Formula	Symmetry	System	Method	Result
CsAuSe2	P4/mbm	neutral Se vacancy, Se-rich	DFT-r2SCAN	formation energy E_f 1.80 eV
hexagonal YRh2Si (11-23) surface	P63/mmc	-	r2SCAN+rVV10	surface energy per unit area 2.18 J m⁻²
tetragonal Zr3O4Te2	I4/mmm	-	DFT-r2SCAN	formation energy from the elements -2.81 eV/atom
Sc3BeSi3	Imm2	(100) surface	DFT-r2SCAN	E_vac − EF 3.95 eV